Simulation summary

At the PBE+D3(BJ) level, RbKSn2O3 in R-3m shows a c33 of 56.61 GPa, a c44 of 9.22 GPa, a highest Γ-point phonon frequency of the simulation cell of 642.7 cm⁻¹, a Poisson's ratio νH in the Hill approximation of 0.239, a polycrystalline longitudinal elastic wave velocity vl of 3.590 km/s and a polycrystalline shear wave velocity of 2.102 km/s.

At the GGA-PBE level, rhombohedral Al4GaAs4Sb in R3m shows a c33 of 125.8 GPa and a c44 of 32.29 GPa.

According to GFN1-xTB (tight binding), rhombohedral Ge7Si3 in R3m has a c33 of 135.3 GPa and a c44 of 34.08 GPa.

At the DFT-LDA level, FeCoPtNi in P4mm shows a c33 of 321.4 GPa, a c44 of 154.9 GPa, a max. atomic spin moment ms of 2.540 μ_B, a Poisson's ratio νH in the Hill approximation of 0.299, a polycrystalline longitudinal elastic wave velocity vl of 5.600 km/s and a polycrystalline shear wave velocity of 3.000 km/s.